{"compound": "orthorhombic Na₃AgO₂", "space_group": "Ibam, #72", "method": "r²SCAN", "E_form [eV atom⁻¹]": -1.16}
{"compound": "cubic HoCu₄Cd", "space_group": "F-43m, #216", "method": "r²SCAN", "remark": "4f moments left out", "magnetization M [μ_B/atom]": 0.00}
{"compound": "cubic Ba₂YAsO₆", "space_group": "Fm-3m, #225", "method": "r²SCAN", "volume per atom [A^3/atom]": 13.8}
{"compound": "MgGa2Te4", "space_group": "R-3m", "method": "r2SCAN+rVV10", "magnetization M [μ_B/atom]": 0.00}